At the r2SCAN level, GaV<sub>2</sub>Ti in Ama2, orthorhombic shows an average QTAIM charge of Ti of 0.91 e, an average QTAIM charge of V of 0.23 e and an average QTAIM charge of Ga of -1.37 e.
At the r2SCAN level, orthorhombic Eu<sub>2</sub>SiO<sub>4</sub> shows an average QTAIM charge of Eu of 1.60 e, an average QTAIM charge of Si of 3.29 e and an average QTAIM charge of O of -1.62 e.
At the r2SCAN level, RuBa<sub>2</sub>O<sub>2</sub>Se<sub>2</sub> in C2/m, monoclinic shows an average QTAIM charge of Ba of 1.51 e, an average QTAIM charge of Ru of 1.20 e, an average QTAIM charge of O of -1.20 e and an average QTAIM charge of Se of -0.91 e.
According to r2SCAN+rVV10, C<sub>6</sub>H<sub>10</sub>Ba<sub>2</sub>O<sub>12</sub>S<sub>2</sub> in P2<sub>1</sub>/m, monoclinic has an average QTAIM charge of Ba of 1.71 e, an average QTAIM charge of H of 0.51 e, an average QTAIM charge of C of 0.15 e, an average QTAIM charge of O of -1.34 e and an average QTAIM charge of S of 3.34 e.
At the r2SCAN level, Au<sub>2</sub>RhBa<sub>6</sub> in Pnnm, orthorhombic shows an average QTAIM charge of Ba of 0.87 e, an average QTAIM charge of Rh of -1.95 e and an average QTAIM charge of Au of -1.64 e.
At the r2SCAN+rVV10 level, Y<sub>8</sub>GeBi<sub>3</sub>Te<sub>4</sub> in R-3m, rhombohedral shows an average QTAIM charge of Y of 1.69 e, an average QTAIM charge of Ge of -2.22 e, an average QTAIM charge of Bi of -1.77 e and an average QTAIM charge of Te of -1.50 e.
At the r2SCAN level, CaSr<sub>12</sub>Ba<sub>5</sub> in Cmmm, orthorhombic shows an average QTAIM charge of Ba of 0.36 e, an average QTAIM charge of Sr of -0.07 e and an average QTAIM charge of Ca of -0.96 e.
According to r2SCAN+rVV10, Bi<sub>2</sub>PdSr in Cmcm, orthorhombic has an average QTAIM charge of Sr of 1.43 e, an average QTAIM charge of Pd of -0.69 e and an average QTAIM charge of Bi of -0.37 e.
According to r2SCAN, Zn<sub>4</sub>Au<sub>3</sub>MgY<sub>2</sub> in P-4m2, tetragonal has an average QTAIM charge of Y of 1.77 e, an average QTAIM charge of Mg of 1.54 e, an average QTAIM charge of Au of -1.48 e and an average QTAIM charge of Zn of -0.16 e.
At the r2SCAN level, HgAl2S4 in I-4 shows an average QTAIM charge of Hg of 0.62 e, an average QTAIM charge of Al of 2.35 e and an average QTAIM charge of S of -1.33 e.
At the r2SCAN+U level, Ba2V(BO3)2 in C2/m shows an average QTAIM charge of Ba of 1.60 e, an average QTAIM charge of V of 1.57 e, an average QTAIM charge of B of 2.39 e and an average QTAIM charge of O of -1.59 e.
At the r2SCAN+rVV10 level, monoclinic K2ZnI4 (potassium zinc iodide) in P21 shows an average QTAIM charge of K of 0.84 e, an average QTAIM charge of Zn of 0.80 e and an average QTAIM charge of I of -0.62 e.